Simulation summary

1. polar orthorhombic (Pca21) HfO2 with Ti on 6.25% of the cation sites, lattice-matched to the polar phase's (001) plane under 0% biaxial strain, own minimum-energy orientation, cation disorder from a single Hf30Ti2O64 SQS: HSE06 on r2SCAN+rVV10 geometries (remark: not checked against measurements) highest filled level relative to the polar Pca21 film's (aligned at the anions) 0.00 eV, lowest empty level relative to the polar Pca21 film's (aligned at the anions) 0.00 eV